Simulation summary

* NbRuB (P-62m, #189), uniaxial strain ε = -3% along [11-20]: PW91 electronic DOS in a window of about ±0.2 eV centered on the Fermi energy 0.623 states/eV per atom
* Au3Cd3AlAs (Pmm2): GGA-PBE electronic DOS in a window of about ±0.2 eV centered on the Fermi energy 0.288 states/eV per atom
* ZrHfN2 (P-6m2): r2SCAN+rVV10 electronic DOS in a window of about ±0.2 eV centered on the Fermi energy 0.255 states/eV per atom
* RhPtPb4 (I422): vdW-DF-cx electronic DOS in a window of about ±0.2 eV centered on the Fermi energy 0.567 states/eV per atom
* NbTaO4 (I-4m2, #119): GGA-PBE electronic DOS in a window of about ±0.2 eV centered on the Fermi energy 0.255 states/eV per atom
* Pd2Ni2GeSi3 (Pm, #6), biaxial ε∥ = +1%, (001) plane: optB86b-vdW electronic DOS in a window of about ±0.2 eV centered on the Fermi energy 0.288 states/eV per atom
* Pt2Ni2GeSi3 (Pm), -0.75% uniaxial strain along [100]: GGA-PBE electronic DOS in a window of about ±0.2 eV centered on the Fermi energy 0.265 states/eV per atom, strain energy 0.520 meV per atom, uniaxial stress (tension positive) -1.369 GPa
* SnCu (P4/nmm, #129): LDA (VWN) electronic DOS in a window of about ±0.2 eV centered on the Fermi energy 0.418 states/eV per atom, avg. Fermi velocity vF 9.114 10⁵ m/s
* CuHfF6 (P-1), +1.5% shear strain between [100] and [010]: GGA-PBEsol electronic DOS in a window of about ±0.2 eV centered on the Fermi energy 0.816 states/eV per atom, strain energy 0.469 meV per atom
* TiSnS2Se2 (C2/m, #12): vdW-DF electronic DOS in a window of about ±0.2 eV centered on the Fermi energy 0.320 states/eV per atom
* W2NbGe2Si4 (C2/m, #12): WC electronic DOS in a window of about ±0.2 eV centered on the Fermi energy 0.287 states/eV per atom
* NiAs-type CrSb, uniaxial strain ε = +1% along [11-20]: PBE+rVV10L electronic DOS in a window of about ±0.2 eV centered on the Fermi energy 0.563 states/eV per atom, avg. Fermi velocity vF 4.622 10⁵ m/s, spin polarization near EF 31.97 %, maximum site-projected spin moment 2.863 μB [measured: unstrained CrSb (P63/mmc): ordered moment 2.7 μB (for Cr, 298 K, neutron diffraction)]
* In2AsP (P-4m2, #115): vdW-DF electronic DOS in a window of about ±0.2 eV centered on the Fermi energy 0.458 states/eV per atom, avg. Fermi velocity vF 8.740 10⁵ m/s
* W3Mo2 (Fmmm), -1% biaxial strain in the (001) plane: SCAN electronic DOS in a window of about ±0.2 eV centered on the Fermi energy 0.486 states/eV per atom
* SnSeTe, 2D sheet: GGA-PBE electronic DOS in a window of about ±0.2 eV centered on the Fermi energy 0.389 states/eV per atom
* C15 ZrFe2: RPBE electronic DOS in a window of about ±0.2 eV centered on the Fermi energy 0.670 states/eV per atom, spin polarization near EF -7.51 %, maximum site-projected spin moment 1.949 μB [measured: ordered moment 1.56 μB (MgCu2 type, for Fe)]
* PtAl2 (P4/mmm, #123): GGA-PBEsol electronic DOS in a window of about ±0.2 eV centered on the Fermi energy 0.426 states/eV per atom, avg. Fermi velocity vF 8.036 10⁵ m/s
* Cu3SbSe4 (I-42m), +3% biaxial strain in the (001) plane: PBE+D3(BJ) electronic DOS in a window of about ±0.2 eV centered on the Fermi energy 0.357 states/eV per atom
* L12 MnNi3, uniaxial strain ε = +2% along [111]: LDA (VWN) electronic DOS in a window of about ±0.2 eV centered on the Fermi energy 1.258 states/eV per atom, spin polarization near EF 9.55 %, maximum site-projected spin moment 3.041 μB [measured: unstrained MnNi3 (Pm-3m): ordered moment 3.2 μB (for Mn, ordered alloy)]
* NbMoSe4, 2D sheet, +0.75% in-plane biaxial strain: GGA-PBE electronic DOS in a window of about ±0.2 eV centered on the Fermi energy 0.610 states/eV per atom, strain energy 1.098 meV per atom, average in-plane stress (tensile positive) 0.848 N/m
* PSbO4 (Cmmm, #65): GGA-PBEsol electronic DOS in a window of about ±0.2 eV centered on the Fermi energy 0.068 states/eV per atom, Hill shear modulus 71.19 GPa, aggregate Young's modulus Y (VRH) 189.1 GPa
* CuBC (P-6m2, #187): DFT-LDA electronic DOS in a window of about ±0.2 eV centered on the Fermi energy 0.150 states/eV per atom
* KLaNb2O6 (P4/mmm, #123): vdW-DF electronic DOS in a window of about ±0.2 eV centered on the Fermi energy 0.281 states/eV per atom
* SnSi4C3Ge2 (R3m, #160), at p = 6 GPa: WC electronic DOS in a window of about ±0.2 eV centered on the Fermi energy 0.131 states/eV per atom
* FeBC (P63mc, #186): GGA-PBE electronic DOS in a window of about ±0.2 eV centered on the Fermi energy 0.407 states/eV per atom, spin polarization near EF -25.82 %, maximum site-projected spin moment 2.552 μB
* NiCuAl2 (Cm, #8), using the AgCuAl2 cell parameters: WC electronic DOS in a window of about ±0.2 eV centered on the Fermi energy 0.344 states/eV per atom, avg. Fermi velocity vF 6.596 10⁵ m/s
* CaCu5-type LaCo5: GGA-PBEsol (remark: doubtful) electronic DOS in a window of about ±0.2 eV centered on the Fermi energy 1.548 states/eV per atom
* Co2NiSi6 (P-3m1, #164), biaxial ε∥ = -1.5%, (0001) plane: GGA-PBE electronic DOS in a window of about ±0.2 eV centered on the Fermi energy 0.214 states/eV per atom
* Li2PdIn (F-43m, #216): WC electronic DOS in a window of about ±0.2 eV centered on the Fermi energy 0.371 states/eV per atom, avg. Fermi velocity vF 8.855 10⁵ m/s
* RuIr5 (C2/m), -3.6% uniaxial strain along [001]: r²SCAN electronic DOS in a window of about ±0.2 eV centered on the Fermi energy 0.794 states/eV per atom, strain energy 38.67 meV per atom, uniaxial stress (tension positive) -25.23 GPa
* SrAg2Si2 (I4/mmm), at 2 GPa: DFT-LDA electronic DOS in a window of about ±0.2 eV centered on the Fermi energy 0.277 states/eV per atom
* TiWCP (P-6m2, #187), uniaxial strain ε = +0.5% along [0001]: GGA-PBE electronic DOS in a window of about ±0.2 eV centered on the Fermi energy 0.414 states/eV per atom, strain energy 0.216 meV per atom, uniaxial stress (tension positive) 1.234 GPa